Calculated properties

compound	symmetry	system	theory	remark	result
corundum (alumina)	-	As on the O site (As(O)), net magnetization 0 μB (q = +3), 1 μB (q = +2), metastable geometry for q = +3	DD-r2SCAN	it has rearranged away from the named sites; one charge is never the lowest (negative U)	configuration coordinate displacement ΔQ for the +3/+2 transition 3.82 amu^½ Å; maximum ionic displacement between the +3 and +2 charge states 0.36 Å
zinc-blende CdTe	F-43m	Ru on Cd's site, net spin 4 μB at charge 0 and 3 μB at charge -1	DFT-r2SCAN	-	configuration coordinate displacement ΔQ for the 0/-1 transition 2.19 amu^½ Å; maximum ionic displacement between the 0 and -1 charge states 0.05 Å
zinc-blende GaAs	F-43m	Si on As's site next to a vacancy of As, net spin 0 μB at charge +2 and 1 μB at charge +1	DD-r2SCAN	one charge is never the lowest (negative U)	configuration coordinate displacement ΔQ for the +2/+1 transition 5.43 amu^½ Å; maximum ionic displacement between the +2 and +1 charge states 0.57 Å
N_O defect near the interface between amorphous Al2O3 and the amorphous InGaZnO4 beneath it	-	within a-Al2O3, 1.4 Å beyond interface 2, first shell of 3 Al	DFT-HSE06	one site in one model; includes a wider rearrangement of the stack; not converged with the cell's size; an unsure charge correction; this method missed its lab check; includes rebonding	configuration coordinate displacement ΔQ for the +4/0 transition 28.9 amu^½ Å
Mg on Ga's site near the interface of amorphous HfO2 on amorphous InGa3Zn2O8	-	0.5 Å into the amorphous InGa3Zn2O8 from interface 2, at a site bonded to 4 O	DFT-HSE06	one site in one model; a metastable level; involves a charge at which the stack's own anions bond to each other; this method missed its lab check; includes rebonding	configuration coordinate displacement ΔQ for the +1/0 transition 14.3 amu^½ Å
rutile germanium dioxide	P4_2/mnm	Ta on the Ge site (Ta(Ge)), total magnetic moment 0 μB for q = +1 and 1 μB for q = 0	DD-r2SCAN	-	configuration coordinate displacement ΔQ for the +1/0 transition 1.07 amu^½ Å; maximum ionic displacement between the +1 and 0 charge states 0.07 Å
wurtzite zinc oxide	-	N–vacancy defect pair (N(O)–Va(Zn)), net magnetization 0 μB (q = +3), 1 μB (q = +2), metastable geometry for q = +2	DFT-r2SCAN	it has rearranged away from the named sites; the same atoms are lower as another defect; one charge is never the lowest (negative U)	configuration coordinate displacement ΔQ for the +3/+2 transition 3.45 amu^½ Å; maximum ionic displacement between the +3 and +2 charge states 0.21 Å
Si vacancy near the SiO2/Si0.75Ge0.25(001) interface (Si0.75Ge0.25 strained to Si)	-	3.5 Å from interface 1 on the Si0.75Ge0.25 side, at a site with 1 Ge and 3 Si nearest neighbours	DFT-HSE06	one site in one model; one charge is only metastable; the defect moves or rebonds away from this site; a nearby site is lower; a lower state of another sort isn't counted; includes a wider rearrangement of the stack; this method missed its lab check; includes rebonding	configuration coordinate displacement ΔQ for the +2/0 transition 20.5 amu^½ Å
β-gallium oxide	-	Li–H defect pair (Li(Ga)–H(i)), Ga site with 4 O ligands, mean bond length 1.84 Å, net spin moment 1 μB when the charge is +2 and 2 μB when it is +1	HISS	the same atoms are lower as another defect	configuration coordinate displacement ΔQ for the +2/+1 transition 4.42 amu^½ Å; maximum ionic displacement between the +2 and +1 charge states 0.65 Å
rutile titanium dioxide	P4_2/mnm	Mn on the Ti site (Mn(Ti)), total magnetic moment 3 μB for q = 0 and 4 μB for q = -1	DFT-r2SCAN	depends on the cell's size	configuration coordinate displacement ΔQ for the 0/-1 transition 1.95 amu^½ Å; maximum ionic displacement between the 0 and -1 charge states 0.13 Å
C on Hf's site near the interface of amorphous HfO2 on amorphous SiO2	-	0.1 Å into the amorphous SiO2 from interface 2, at a site bonded to 7 O	DFT-HSE06	one site in one model; includes a wider rearrangement of the stack; not converged with the cell's size; this method missed its lab check; includes rebonding	configuration coordinate displacement ΔQ for the 0/-2 transition 25.0 amu^½ Å
silicon-I	-	Zn–Cu defect pair (Zn(Si)–Cu(i)), total magnetic moment 1 μB for q = 0 and 0 μB for q = -1	DD-r2SCAN	-	configuration coordinate displacement ΔQ for the 0/-1 transition 1.46 amu^½ Å; maximum ionic displacement between the 0 and -1 charge states 0.11 Å
wurtzite gallium nitride	P6_3mc	Ta at an interstitial site (Ta(i)), net magnetization 1 μB (q = +4), 0 μB (q = +3), metastable geometry for q = +3	DFT-r2SCAN	the same atoms are lower as another defect	configuration coordinate displacement ΔQ for the +4/+3 transition 7.72 amu^½ Å; maximum ionic displacement between the +4 and +3 charge states 0.44 Å
c-boron nitride	-	C on the N site (C(N)), total magnetic moment 1 μB for q = 0 and 0 μB for q = -1	HISS	-	configuration coordinate displacement ΔQ for the 0/-1 transition 0.68 amu^½ Å; maximum ionic displacement between the 0 and -1 charge states 0.13 Å
4H-silicon carbide	-	Si–vacancy defect pair (Si(C)–Va(C)), C(k) and C(k) sites, total magnetization 0 μ_B (q = +2) and 1 μ_B (q = +1)	DD-r2SCAN	-	configuration coordinate displacement ΔQ for the +2/+1 transition 1.77 amu^½ Å; maximum ionic displacement between the +2 and +1 charge states 0.23 Å
zinc-blende gallium phosphide	-	Ga self-interstitial (Ga(i)), total magnetic moment 1 μB for q = 0 and 0 μB for q = -1	DFT-HSE06	one charge is never the lowest (negative U)	configuration coordinate displacement ΔQ for the 0/-1 transition 3.35 amu^½ Å; maximum ionic displacement between the 0 and -1 charge states 0.32 Å
H_i in the interfacial region of SiO2 on Ge(001)	-	site in a-SiO2 at 5.6 Å from interface no. 2, bound to 1 O in the +1 state and to 1 Si in the -1 state	DFT-HSE06	one site in one model; one charge is only metastable; its depth differs with its charge; this method missed its lab check; includes rebonding	configuration coordinate displacement ΔQ for the +1/0 transition 4.8 amu^½ Å
monoclinic hafnium oxide	P2_1/c	W at an interstitial site (W(i)), total magnetic moment 1 μB for q = -1 and 0 μB for q = -2	HISS	-	configuration coordinate displacement ΔQ for the -1/-2 transition 5.88 amu^½ Å; maximum ionic displacement between the -1 and -2 charge states 0.33 Å
monoclinic zirconia	-	Pd on the Zr site (Pd(Zr)), net magnetization 1 μB (q = -1), 0 μB (q = -2), metastable geometry for q = -1	HISS	-	configuration coordinate displacement ΔQ for the -1/-2 transition 4.41 amu^½ Å; maximum ionic displacement between the -1 and -2 charge states 0.36 Å
hexagonal La2O3	P-3m1	N on O's site, net spin 0 μB at charge +1 and 1 μB at charge 0, in a metastable form at charge 0	DFT-r2SCAN	one charge is never the lowest (negative U)	configuration coordinate displacement ΔQ for the +1/0 transition 4.10 amu^½ Å; maximum ionic displacement between the +1 and 0 charge states 0.37 Å
rutile tin dioxide	P4_2/mnm	vacant Sn site (Va(Sn)), total magnetic moment 2 μB for q = -2 and 1 μB for q = -3	DFT-r2SCAN	one charge is never the lowest (negative U)	configuration coordinate displacement ΔQ for the -2/-3 transition 2.74 amu^½ Å; maximum ionic displacement between the -2 and -3 charge states 0.20 Å
HZO (HfZrO4)	Pc	C on the O site (C(O)), O position, neighbour shell 2 Hf + 2 Zr averaging 2.19 Å, spin moment 1 μB at q = +5, 0 μB at q = +4	HISS	it has rearranged away from the named sites; one charge is never the lowest (negative U); an unsure charge correction; a lower structure may be missing	configuration coordinate displacement ΔQ for the +5/+4 transition 2.33 amu^½ Å; maximum ionic displacement between the +5 and +4 charge states 0.20 Å
MgO	Fm-3m	B on Mg's site, net spin 0 μB at charge +1 and 1 μB at charge 0	DD-r2SCAN	-	configuration coordinate displacement ΔQ for the +1/0 transition 1.53 amu^½ Å; maximum ionic displacement between the +1 and 0 charge states 0.22 Å
bixbyite indium oxide	-	indium–oxygen divacancy (Va(In)–Va(O)), In site with 6 O ligands, mean bond length 2.19 Å, net spin moment 1 μB when the charge is 0 and 0 μB when it is -1	HISS	one charge is never the lowest (negative U)	configuration coordinate displacement ΔQ for the 0/-1 transition 3.40 amu^½ Å; maximum ionic displacement between the 0 and -1 charge states 0.18 Å